| crystal | space group | case | method | remark | normal Hall coefficient at 295 K (low field along a, negative for n-type conduction) [×10⁻¹⁰ m³/C] | 295 K low-field ordinary Hall coefficient (B along c, electrons negative, holes positive) [×10⁻¹⁰ m³/C] | orientationally averaged weak-field ordinary Hall coefficient at 295 K [×10⁻¹⁰ m³/C] |
|---|---|---|---|---|---|---|---|
| Mg3Pt | P63cm | r2SCAN structure | LAK + Boltzmann transport with a constant relaxation time | the same calculation in r2SCAN missed its lab check on Hall coefficients for a constant mean free path; may not be converged | 4.01 | 0.733 | 2.92 |